formula & case & method & remark & result \\
\hline
amorphous SiO$_{2}$ surface with an OH density of 4.1 nm⁻² & reaction O-H* + (O)2HfCl2* → (O)3HfCl* + HCl (later ligand exchange; following O-H* + HfCl4 → O-HfCl3* + HCl and then O-H* + O-HfCl3* → (O)2HfCl2* + HCl; the grafted Hf is bonded to two O and one OH of the surface), surface cell area 1.45 nm² & transition-state theory on RPBE//r2SCAN+rVV10 & r2SCAN+rVV10 missed its lab check on barriers; one patch of a glass that a learned potential made; the products lie above the transition state & lg(k/s⁻¹) at 100 °C 2.8; lg(k/s⁻¹) at 200 °C 5.1; lg(k/s⁻¹) at 300 °C 6.5; lg(k/s⁻¹) at 400 °C 7.6 \\
chlorine-covered silicon (001)-2×1 surface with its in-plane lattice parameter changed by +1.5% & reaction Ge (second layer) + Si (top layer) → Ge (top layer) + Si (second layer) (direct exchange between the top two layers; the two bonded atoms swap places directly, with no adatom or vacancy to help), surface cell area 2.44 nm² & transition-state theory on HSE06-D3(BJ)//r2SCAN+rVV10 & not checked against measurements & lg(k/s⁻¹) at 400 °C -12.0; lg(k/s⁻¹) at 600 °C -6.1; lg(k/s⁻¹) at 800 °C -2.4; lg(k/s⁻¹) at 1000 °C 0.2 \\
H-covered Si(111) with one adatom bound to each topmost Si & etch step (*Si)Si(OH)3 + H2O(g) + H2O(g) → *SiH + H2O(g) + Si(OH)4(g) (H2O breaking the last Si-Si back bond, with a second H2O as the proton's relay; once the site has reacted with 2 H2O), 1.15 nm² supercell & transition-state theory on rev-vdW-DF2//r2SCAN+rVV10 & r2SCAN+rVV10 missed its lab check on barriers & log10 of the rate constant of crossing the barrier in s⁻¹ (from an intermediate, 25 °C) -9.8; log10 of the rate constant of crossing the barrier in s⁻¹ (from an intermediate, 250 °C) -1.0; log10 of the rate constant of crossing the barrier in s⁻¹ (from an intermediate, 600 °C) 3.7 \\